Calculated properties

mcbirneyite (copper(II) orthovanadate), silver incorporated on the copper sublattice (Ag_Cu) (5-fold site), 1-in-6 replacement
functional: GW (G0W0 from r2SCAN)
calculated electronic gap between occupied and empty levels: 1.378 eV

ScHfPt6 (P4/mmm, #123), neutral missing scandium atom (v_Sc), supercell of 32 atoms
functional: r²SCAN
DOS within ~0.4 eV of EF: 0.560 states/eV per atom